Task: estimate the DFT (r2SCAN) result for Mo2Ti4Mg3N9 (I41/a, #88).
Answer: crystal density 5.55 g/cm³, cohesive energy per atom 5.71 eV per atom and D(E_F) 0.272 per eV per atom

Task: estimate the r2SCAN+rVV10 result for MgGaSbTe (R3m).
Answer: crystal density 4.62 g/cm³ and cohesive energy per atom 3.11 eV per atom

Task: estimate the r2SCAN+rVV10 result for UPaO4Cl2 (P-1, #2).
Answer: crystal density 6.49 g/cm³, energy relative to competing phases -2 meV/atom and cohesive energy per atom 6.62 eV per atom

Q: What does r2SCAN+U+rVV10 give for FeMnCl6 (P31, #144)?
A: The crystal density is 3.16 g/cm³ and the energy relative to competing phases is 79 meV/atom.

Task: estimate the r2SCAN+U result for NbFe4O8 (Cc, #9).
Answer: crystal density 4.99 g/cm³ and energy relative to competing phases 44 meV/atom

Q: What does r2SCAN+U give for CrLi3Cl6 (C2/m, #12)?
A: The crystal density is 2.37 g/cm³ and the energy relative to competing phases is 37 meV/atom.

Task: estimate the r2SCAN+rVV10 result for Zr2BCl2 (P-3m1, #164).
Answer: crystal density 4.56 g/cm³, energy relative to competing phases -70 meV/atom, cohesive energy per atom 5.84 eV per atom and D(E_F) 0.22 per eV per atom

Q: What does DFT (r2SCAN) give for BeIrLu (I41md, #109)?
A: The crystal density is 12.47 g/cm³, the energy relative to competing phases is 48 meV/atom, the cohesive energy per atom is 5.80 eV per atom and the D(E_F) is 0.39 per eV per atom.

Q: What does DFT (r2SCAN) give for K2VO8P2 (P4bm, #100)?
A: The crystal density is 2.85 g/cm³ and the cohesive energy per atom is 5.29 eV per atom.

Q: What does DFT (PBEsol) give for MnCaO2 (Pmmn, #59)?
A: The crystal density is 4.43 g/cm³.

Q: What does DFT (r2SCAN) give for RuNaO3 (Pnna, #52)?
A: The crystal density is 4.89 g/cm³ and the cohesive energy per atom is 4.58 eV per atom.

Q: What does r2SCAN+U give for VTiRb2Cl6 (P-3m1, #164)?
A: The crystal density is 2.96 g/cm³ and the energy relative to competing phases is 22 meV/atom.

Q: What does DFT (PBEsol) give for K2O7Cl (Pmn21, #31)?
A: The crystal density is 2.19 g/cm³.

Task: estimate the DFT (r2SCAN) result for MoMgN2 (P63/mmc, #194).
Answer: crystal density 6.26 g/cm³, energy relative to competing phases 89 meV/atom and cohesive energy per atom 5.21 eV per atom

Q: What does r2SCAN+U give for Fe2MgF7 (P1, #1)?
A: The crystal density is 3.81 g/cm³.

In experiments on LaNi5 (P6/mmm), the density is 8.3 g/cm³ (298 K, as-cast).
Q: What does DFT (r2SCAN) give for CaCu5-type lanthanum pentanickel (P6/mmm, #191)?
A: The crystal density is 8.56 g/cm³, the cohesive energy per atom is 4.77 eV per atom and the D(E_F) is 0.697 per eV per atom.